Computed values

PBE+D3(BJ) gives a sheet of Cu2WP2Cl2 (space group Fmm2) (2 layers) a cleavage energy E_cl of 0.45 J/m^2.
LDA predicts that an isolated sheet of trigonal TiS2 (titanium sulfide) (space group P-3m1, trigonal) (N = 3 layers) has a cleavage energy E_cl of 0.39 J/m^2.
PBE+D3(BJ) gives a sheet of CuSbPCl (space group P3m1) (4 layers) a cleavage energy E_cl of 0.87 J/m^2.
LDA predicts that an isolated sheet of β-GaTe (N = 3 layers) has a cleavage energy E_cl of 0.15 J/m^2.